{"compound": "Lu2In2S", "space_group": "R-3m, rhombohedral", "method": "HISS", "volume [Å³/atom]": 25}
{"compound": "TiRu4Al3", "space_group": "P4/mmm", "method": "r²SCAN", "volume [Å³/atom]": 14}